Computed values

rVV10+SOC run on FeRuSi(100) (Cmcm, #63), 7.6 Å film (remark: doubtful: it includes the strain energy of another functional's geometry) finished: surface energy per unit area = 2.5 J/m2
DFT (LDA) run on Co2Ga5La(100) (Immm, #71), 4.0 Å film (remark: doubtful: it includes the strain energy of another functional's geometry) finished: surface energy per unit area = 1.5 J/m2
SCAN+rVV10 run on AuBaPd2(11-20) (R-3m, #166), 9.2 Å film (remark: doubtful: it includes the strain energy of another functional's geometry) finished: surface energy per unit area = 1.1 J/m2
DFT-r2SCAN run on Al3Fe4Mn(110) (P4/mmm, #123), 6.0 Å film (remark: doubtful) finished: surface energy per unit area = 1.8 J/m2
optB88-vdW run on InPRb(010) (C2/m, #12), 6.2 Å film (remark: doubtful: it includes the strain energy of another functional's geometry) finished: surface energy per unit area = 0.6 J/m2
DFT-HSE06 run on Al6CuRh5(001) (Immm, #71), 19.1 Å film (remark: doubtful: it includes the strain energy of another functional's geometry) finished: surface energy per unit area = 1.7 J/m2
DFT-r2SCAN run on NbPSc(010) (Pnma, #62), 3.5 Å film finished: surface energy per unit area = 1.9 J/m2
BEEF-vdW run on Al5CoNiRu3(110) (P4mm, #99), 4.2 Å film (remark: doubtful: it includes the strain energy of another functional's geometry) finished: surface energy per unit area = 2.3 J/m2
DFT-r2SCAN run on Nb2O8TiW(100) (Cmmm, #65), 6.8 Å film finished: surface energy per unit area = 0.9 J/m2
DFT-PBEsol run on NiAgSe3 (C2/m), (010) surface, 11.6 Å film finished: surface energy per unit area = 0.9 J/m2
TM run on NiAuSn6 (R-3), (10-10) surface, 3.7 Å film (remark: doubtful: it includes the strain energy of another functional's geometry) finished: surface energy per unit area = 0.7 J/m2
MACE-MPA-0 (machine-learned potential) run on Cs2I6Th(0001) (P-3m1, #164), 20.5 Å film finished: surface energy per unit area = 0.0 J/m2
WC run on FeHf2In(110) (P4/mmm, #123), 10.7 Å film (remark: doubtful: it includes the strain energy of another functional's geometry) finished: surface energy per unit area = 1.6 J/m2
DFT-HSE06 run on Cs2SeF4Cl2 (I4/m), (101) surface, 11.6 Å film (remark: doubtful: it includes the strain energy of another functional's geometry) finished: surface energy per unit area = 0.1 J/m2
HISS run on LaO4Sr(010) (Cm, #8), 8.1 Å film (remark: doubtful: it includes the strain energy of another functional's geometry) finished: surface energy per unit area = 0.7 J/m2
HSE12 run on Nb6PdW(100) (I4/mmm, #139), 4.6 Å film (remark: doubtful: it includes the strain energy of another functional's geometry) finished: surface energy per unit area = 2.5 J/m2
DFT (LDA) run on ScPtAg (P4/nmm), (100) surface, 8.7 Å film (remark: doubtful: it includes the strain energy of another functional's geometry) finished: surface energy per unit area = 1.8 J/m2
DFT-PBEsol run on zinc telluride(11-20) (P6_422, #181), 9.2 Å film finished: surface energy per unit area = 0.4 J/m2; vs expt.: ZnTe (F-43m): surface energy = 0.56 J/m² ((110) face, fracture energy, fracture experiments)
HISS+SOC run on N6TiY5(010) (C2/m, #12), 5.0 Å film (remark: doubtful: it includes the strain energy of another functional's geometry) finished: surface energy per unit area = 2.5 J/m2
SevenNet-0 (machine-learned potential) run on Ti4InSiC2 (P-6m2), (11-20) surface, 7.7 Å film finished: surface energy per unit area = 1.9 J/m2
r²SCAN+D3(BJ)-ATM+SOC run on InSr3Zn(001) (Cmcm, #63), 11.3 Å film (remark: doubtful: it includes the strain energy of another functional's geometry) finished: surface energy per unit area = 0.6 J/m2
DFT-HSE06 run on Nb2Ru(001) (I4/mmm, #139), 14.4 Å film (remark: doubtful: it includes the strain energy of another functional's geometry) finished: surface energy per unit area = 3.6 J/m2
WC run on CoNi2Cu (I4/mmm), (100) surface, 5.2 Å film (remark: doubtful: it includes the strain energy of another functional's geometry) finished: surface energy per unit area = 2.5 J/m2
SevenNet-0 (machine-learned potential) run on Ni2Ta3(110) (I4/mmm, #139), 6.7 Å film finished: surface energy per unit area = 2.2 J/m2
r²SCAN+D3(BJ) run on C2UW(001) (Pnma, #62), 16.5 Å film finished: surface energy per unit area = 3.6 J/m2
PET-OMat-S (machine-learned potential) run on CoCuSn6 (R-3), (10-10) surface, 8.8 Å film finished: surface energy per unit area = 0.5 J/m2
rev-vdW-DF2 run on Pd2SeS3 (P21), (100) surface, 5.8 Å film finished: surface energy per unit area = 0.6 J/m2
rigid-ion Morse (force field) run on hematite (diiron trioxide), (11-20) surface plane, 9.4 Å film finished: surface energy per unit area = 3.7 J/m2; vs expt.: Fe2O3 (haematite, R-3c): mean surface energy = 1.357 J/m² (surface free energy in vacuo)
DFT-HSE06 run on Ag6Ba2La(10-10) (P6/mmm, #191), 14.4 Å film (remark: doubtful: it includes the strain energy of another functional's geometry) finished: surface energy per unit area = 0.6 J/m2
SG4 run on Ir3MgY3Zn2(010) (Amm2, #38), 6.1 Å film (remark: doubtful: it includes the strain energy of another functional's geometry) finished: surface energy per unit area = 1.6 J/m2
DFT-HSE06 run on Ra2TlTaO6 (Fm-3m), (110) surface, 9.0 Å film finished: surface energy per unit area = 1.0 J/m2
TM run on AgAl8(100) (I4/mmm, #139), 12.8 Å film (remark: doubtful: it includes the strain energy of another functional's geometry) finished: surface energy per unit area = 1.4 J/m2